## alpha-Al2O3 (R-3c, rhombohedral), antimony dopant on an aluminum site, charge -1, spin 1/2, about C3 symmetry, nucleus: Sb with 3 O at 2.08 Å, part of the defect and with the most spin
DD-PBE0 on HSE06 geometries results
¹²¹Sb quadrupolar coupling constant CQ: 1005 MHz
spin density integrated over the atom's Voronoi cell: 0.543 electrons

## sinoite (Si2N2O), antimony dopant on a silicon site, charge 0, spin 1/2, about C1 symmetry, nucleus: Sb with 1 O at 1.98 Å and 3 N at 1.99 to 2.02 Å, part of the defect and with the most spin
DD-PBE0 on HSE06 geometries results
¹²¹Sb quadrupolar coupling constant CQ: 186 MHz
spin density integrated over the atom's Voronoi cell: 0.384 electrons

## diamond cubic Si (Fd-3m), Sb on Si's site next to interstitial C, charge 0, spin 1/2, about Cs symmetry, nucleus: Sb with 4 Si at 2.57 to 2.67 Å, part of the defect, 3.29 Å from the atom with the most spin
r²SCAN on HSE06 geometries results
¹²¹Sb quadrupolar coupling constant CQ: -87.3 MHz
spin density integrated over the atom's Voronoi cell: 0.029 electrons

## beta-Si3N4, antimony dopant on a nitrogen site, charge -3, spin 1/2, on the N site with 3 Si at a mean 1.74 Å, about C1 symmetry, nucleus: Sb with 3 Si at 2.39 to 2.69 Å, part of the defect and with the most spin
DD-PBE0 on HSE06 geometries results
remark: this charge is never the stable one
¹²¹Sb quadrupolar coupling constant CQ: 363 MHz
spin density integrated over the atom's Voronoi cell: 0.251 electrons